DFT results

According to PBE, a trigonal In2GaAlP4(11-20) slab in No. 156 (4.0-Å-thick slab) has an ionization energy of 5.73 eV.
According to HSE06@PBE, a (001) slab of tetragonal magnesium acetylide (MgC2) in No. 139 (11.3-Å-thick slab) has an ionization energy of 7.65 eV.
According to PBE, a sheet of GeTiO3 has an ionization energy of 5.66 eV.
At the PBE level, the (110) surface of β-cristobalite SiO2 in I-42d (5.3 Å film) shows an ionization energy of 7.58 eV. In experiments on SiO2 (amorphous), the ionisation energy is 9.4 eV.
At the HSE06 level, a sheet of GeSSe (remark: doubtful) shows an ionization energy of 5.90 eV.
According to r2SCAN, a (111) slab of vacancy-ordered double perovskite cesium hexachloromolybdate(IV) in No. 225 (12.2-Å-thick slab) has an ionization energy of 5.49 eV.
At the r2SCAN level, a 2D form of tetradymite (Bi2Te2S) in No. 166 (layer count 2) shows an ionization energy of 5.42 eV.
At the LDA level, a trigonal AlGa2As3(11-20) slab in No. 156 (10.0-Å-thick slab) shows an ionization energy of 5.11 eV.
According to PBEsol, a monoclinic Pb2SSe(110) slab in No. 10 (3.7-Å-thick slab) has an ionization energy of 4.21 eV.
At the LDA level, a rhombohedral Zn2AsBr(11-20) slab in No. 160 (4.0-Å-thick slab) shows an ionization energy of 5.94 eV.
According to PBEsol, a (0001) slab of hexagonal digallium triselenide (Ga2Se3) in No. 178 (9.6-Å-thick slab) has an ionization energy of 5.82 eV.
At the r²SCAN+rVV10 level, a 2D form of orthorhombic antimony sulfide (Sb2S3) in No. 62 (layer count 3) shows an ionization energy of 5.55 eV.